Calculated properties

Calculations on an O atom (bonded to 1 In, 1 Ga and 1 Zn; 4.00 Å from the defect) at an O vacancy holding two H (charge 0; as one H on metal and a hydroxyl; the missing O was bonded to 3 In; nearest metals In at 2.0 Å, In at 2.1 Å, In at 2.3 Å, Zn at 3.0 Å and Zn at 3.2 Å) in amorphous InGaZnO4 with LAK on r2SCAN geometries (remark: such values missed their lab check; a learned potential made the glass; it may ionize in a larger cell; includes a lasting rearrangement of the glass) yield an oxygen-17 quadrupolar coupling C_Q of 3.41 MHz.
Calculations on an O atom (bonded to 4 In at 2.07 to 2.33 Å) (the lower in coupling of 2 such) in amorphous phase of In-Ga-Zn-O with 10:1:1 cation stoichiometry (defect-free, quenched sample 3) with HSE06 on r2SCAN geometries (remark: such values missed their lab check; a learned potential made the glass) yield an oxygen-17 quadrupolar coupling C_Q of -3.22 MHz.
Calculations on an O atom (neighbours Ga at 1.80 Å (which has 4 O), Ga at 1.87 Å (5 O), In at 2.19 Å (6 O); 2.49 Å from the defect) at an O vacancy (charge +2; the missing O was bonded to 2 In and 2 Ga; nearest metals In at 2.1 Å, Ga at 2.4 Å, Ga at 2.5 Å, In at 2.5 Å and Ga at 3.6 Å) in amorphous In-Ga oxide (In:Ga = 1:2) with HSE06 on r2SCAN geometries (remark: such values missed their lab check; a learned potential made the glass) yield an oxygen-17 quadrupolar coupling C_Q of 6.92 MHz and a quadrupole asymmetry parameter η of 0.63.
With LAK on r2SCAN geometries, we obtain for an O atom (bonded to 2 In, 1 Ga and 1 Zn at 1.81 to 2.48 Å) in amorphous In-Ga-Zn oxide (In:Ga:Zn = 3:1:2) (defect-free, quenched sample 2) (remark: such values missed their lab check; a learned potential made the glass) an oxygen-17 quadrupolar coupling C_Q of -2.79 MHz.
Calculations on an O atom (bonded to 3 In and 1 Ga; to 2 In and 1 Ga without the defect; 3.09 Å from the defect) at interstitial H (charge +1; as a hydroxyl; nearest metals Zn at 2.3 Å, In at 2.6 Å, Ga at 2.7 Å, In at 2.7 Å and In at 2.9 Å) in amorphous phase of In-Ga-Zn-O with 4:1:1 cation stoichiometry with r2SCAN (remark: such values missed their lab check; a learned potential made the glass; includes a lasting rearrangement of the glass) yield an oxygen-17 quadrupolar coupling C_Q of 3.25 MHz and a quadrupole asymmetry parameter η of 0.23.
Calculations on an O atom (bonded to 4 In at 2.10 to 2.26 Å) in amorphous In-Ga-Zn oxide (In:Ga:Zn = 3:2:1) (defect-free, quenched sample 2) with r2SCAN (remark: such values missed their lab check; a learned potential made the glass) yield an oxygen-17 quadrupolar coupling C_Q of 2.67 MHz and a quadrupole asymmetry parameter η of 0.40.
Calculations on an O atom (bonded to 3 Ga; 2.81 Å from the defect) at an O vacancy (charge 0; the missing O was bonded to 3 Ga; nearest metals Ga at 1.6 Å, Ga at 1.6 Å, Ga at 3.0 Å, Ga at 3.1 Å and Ga at 3.8 Å) in Ga2O3 in the amorphous phase with LAK on r2SCAN geometries (remark: such values missed their lab check; a learned potential made the glass) yield an oxygen-17 quadrupolar coupling C_Q of 5.66 MHz.
Calculations on an O atom (bonded to 2 In, 1 Ga and 1 Zn; 3.27 Å from the defect) at an O vacancy holding two H (charge +2; as one H on metal and a hydroxyl; the missing O was bonded to 1 In, 1 Ga and 2 Zn; nearest metals In at 1.8 Å, Zn at 2.0 Å, Zn at 2.2 Å, Ga at 2.4 Å and Zn at 3.6 Å) in amorphous phase of In-Ga-Zn-O with 2:1:1 cation stoichiometry with r2SCAN (remark: such values missed their lab check; a learned potential made the glass) yield an oxygen-17 quadrupolar coupling C_Q of -3.16 MHz and a quadrupole asymmetry parameter η of 0.87.
Calculations on an O atom (bonded to 1 In and 3 Ga at 1.87 to 2.30 Å) in amorphous In-Ga oxide (In:Ga = 1:1) (defect-free, quenched sample 2) with HSE06 on r2SCAN geometries (remark: such values missed their lab check; a learned potential made the glass) yield an oxygen-17 quadrupolar coupling C_Q of 3.37 MHz.
Calculations on an O atom (bonded to 4 In; 3.30 Å from the defect) at an O vacancy holding one H (charge -1; as H on metal; the missing O was bonded to 3 In; nearest metals In at 1.8 Å, In at 1.9 Å, In at 2.2 Å, In at 3.5 Å and In at 3.5 Å) in amorphous In2O3 with HSE06 on r2SCAN geometries (remark: such values missed their lab check; a learned potential made the glass; it may ionize in a larger cell; metals trap two of the electrons, and in HSE06 such forms are almost never as stable as charge +1) yield an oxygen-17 quadrupolar coupling C_Q of 2.69 MHz.
With HSE06 on r2SCAN geometries, we obtain for an O atom (neighbours Zn at 1.83 Å (which has 3 O), Zn at 1.89 Å (5 O), Zn at 1.94 Å (4 O); 3.22 Å from the defect) at an O vacancy (charge +2; the missing O was bonded to 4 Zn; nearest metals Zn at 2.3 Å, Zn at 2.7 Å, Zn at 2.8 Å, Zn at 3.4 Å and Zn at 3.7 Å) in amorphous Ga-Zn mixed oxide with a molar Ga-to-Zn ratio of 1:5 (remark: such values missed their lab check; a learned potential made the glass) an oxygen-17 quadrupolar coupling C_Q of 3.74 MHz and a quadrupole asymmetry parameter η of 0.62.
With LAK on r2SCAN geometries, we obtain for an O atom (bonded to 2 In and 2 Zn; 2.53 Å from the defect) at an O vacancy holding one H (charge -1; as H on metal; the missing O was bonded to 3 In; nearest metals In at 1.4 Å, In at 2.1 Å, In at 2.3 Å, Zn at 2.9 Å and Zn at 3.3 Å) in amorphous phase of In-Ga-Zn-O with 4:2:3 cation stoichiometry (remark: such values missed their lab check; a learned potential made the glass; it may ionize in a larger cell; metals trap two of the electrons, and in HSE06 such forms are almost never as stable as charge +1) an oxygen-17 quadrupolar coupling C_Q of 2.44 MHz.
With HSE06 on r2SCAN geometries, we obtain for an O atom (bonded to 3 In and 1 Zn; to 3 In and 2 Zn without the defect; 2.66 Å from the defect) at an O vacancy holding one H (charge +1; as H on metal; the missing O was bonded to 3 In and 1 Zn; nearest metals Zn at 2.0 Å, In at 2.1 Å, In at 2.2 Å, In at 2.7 Å and Zn at 2.8 Å) in amorphous In-Zn mixed oxide with a molar In-to-Zn ratio of 1:3 (remark: such values missed their lab check; a learned potential made the glass) an oxygen-17 quadrupolar coupling C_Q of 5.87 MHz.
Calculations on an O atom (bonded to 2 Ga and 1 Zn; 3.08 Å from the defect) at an O vacancy holding one H (charge -1; as H on metal; the missing O was bonded to 1 In, 2 Ga and 1 Zn; nearest metals Ga at 1.7 Å, Ga at 1.7 Å, Zn at 1.9 Å, In at 2.6 Å and Ga at 3.2 Å) in amorphous phase of In-Ga-Zn-O with 1:3:6 cation stoichiometry with r2SCAN (remark: such values missed their lab check; a learned potential made the glass; metals trap two of the electrons, and in HSE06 such forms are almost never as stable as charge +1) yield an oxygen-17 quadrupolar coupling C_Q of 4.07 MHz and a quadrupole asymmetry parameter η of 0.64.
With r2SCAN with semicore states, we obtain for an O atom (bonded to 1 In, 2 Ga and 1 Zn at 1.85 to 2.25 Å) in amorphous phase of In-Ga-Zn-O with 2:1:2 cation stoichiometry (defect-free, quenched sample 2) (remark: such values missed their lab check; a learned potential made the glass) an oxygen-17 quadrupolar coupling C_Q of 3.03 MHz.
Calculations on an O atom (bonded to 2 In and 1 Zn at 1.89 to 2.07 Å) in amorphous phase of In-Ga-Zn-O with 2:2:1 cation stoichiometry (defect-free, quenched sample 2) with HSE06 on r2SCAN geometries (remark: such values missed their lab check; a learned potential made the glass) yield an oxygen-17 quadrupolar coupling C_Q of 6.17 MHz.
With r2SCAN, we obtain for an O atom (bonded to 1 Ga and 3 Zn; 2.96 Å from the defect) at interstitial H (charge +1; as a hydroxyl; nearest metals In at 2.5 Å, In at 2.6 Å, Zn at 2.7 Å, In at 2.8 Å and Zn at 2.8 Å) in amorphous phase of In-Ga-Zn-O with 1:1:2 cation stoichiometry (remark: such values missed their lab check; a learned potential made the glass) an oxygen-17 quadrupolar coupling C_Q of 2.10 MHz and a quadrupole asymmetry parameter η of 0.62.
Calculations on an O atom (bonded to 2 Ga and 1 Zn at 1.83 to 2.00 Å) (the higher in coupling of 2 such) in amorphous Ga-Zn oxide (Ga:Zn = 1:1) (defect-free, quenched sample 1) with LAK on r2SCAN geometries (remark: such values missed their lab check; a learned potential made the glass) yield an oxygen-17 quadrupolar coupling C_Q of 5.47 MHz.
Calculations on an O atom (bonded to 2 In and 2 Ga; 2.96 Å from the defect) at an O vacancy (charge 0; the missing O was bonded to 2 In and 2 Ga; nearest metals In at 2.0 Å, In at 2.0 Å, Ga at 2.1 Å, Ga at 2.5 Å and Ga at 3.1 Å) in amorphous In-Ga mixed oxide with a molar In-to-Ga ratio of 1:5 with r2SCAN (remark: such values missed their lab check; a learned potential made the glass) yield an oxygen-17 quadrupolar coupling C_Q of 3.70 MHz and a quadrupole asymmetry parameter η of 0.57.
Calculations on an O atom (bonded to 3 Ga; 3.06 Å from the defect) at interstitial H (charge -1; as H on metal; nearest metals Ga at 1.6 Å, Ga at 2.4 Å, Ga at 2.9 Å, Ga at 3.0 Å and Zn at 3.1 Å) in amorphous Ga-Zn oxide (Ga:Zn = 5:1) with r2SCAN (remark: such values missed their lab check; a learned potential made the glass; usually not the lowest form at this charge) yield an oxygen-17 quadrupolar coupling C_Q of 2.96 MHz and a quadrupole asymmetry parameter η of 0.26.
With LAK on r2SCAN geometries, we obtain for an O atom (bonded to 2 In and 1 Ga; 3.33 Å from the defect) at an O vacancy (charge +2; the missing O was bonded to 1 In and 2 Ga; nearest metals Ga at 2.6 Å, In at 2.7 Å, Ga at 3.1 Å, Ga at 3.3 Å and Zn at 3.4 Å) in amorphous In-Ga-Zn oxide (In:Ga:Zn = 1:4:1) (remark: such values missed their lab check; a learned potential made the glass; includes a lasting rearrangement of the glass) an oxygen-17 quadrupolar coupling C_Q of 5.59 MHz.
With HSE06 on r2SCAN geometries, we obtain for an O atom (bonded to 1 In, 1 Ga and 2 Zn; 3.24 Å from the defect) at interstitial H (charge -1; as H on metal; nearest metals Zn at 1.7 Å, Zn at 1.8 Å, Zn at 1.9 Å, In at 3.3 Å and In at 3.3 Å) in amorphous phase of In-Ga-Zn-O with 5:1:3 cation stoichiometry (remark: such values missed their lab check; a learned potential made the glass; usually not the lowest form at this charge) an oxygen-17 quadrupolar coupling C_Q of -4.48 MHz.
Calculations on an O atom (bonded to 2 Ga and 1 Zn; to 3 Ga and 1 Zn without the defect; 3.50 Å from the defect) at interstitial H (charge -1; as a hydroxyl; nearest metals Ga at 2.4 Å, Zn at 2.7 Å, Ga at 2.9 Å, In at 3.1 Å and In at 3.2 Å) in amorphous phase of In-Ga-Zn-O with 1:3:2 cation stoichiometry with HSE06 on r2SCAN geometries (remark: such values missed their lab check; a learned potential made the glass; metals trap two of the electrons, and in HSE06 such forms are almost never as stable as charge +1; includes a lasting rearrangement of the glass) yield an oxygen-17 quadrupolar coupling C_Q of 3.61 MHz.
Calculations on an O atom (bonded to 1 In and 2 Zn; 3.02 Å from the defect) at an O vacancy (charge 0; the missing O was bonded to 1 In, 1 Ga and 1 Zn; nearest metals Ga at 1.5 Å, Zn at 1.7 Å, In at 2.4 Å, Zn at 3.2 Å and In at 3.7 Å) in amorphous phase of In-Ga-Zn-O with 5:1:6 cation stoichiometry with HSE06 on r2SCAN geometries (remark: such values missed their lab check; a learned potential made the glass; the sign means little, as η is near 1) yield an oxygen-17 quadrupolar coupling C_Q of -2.64 MHz.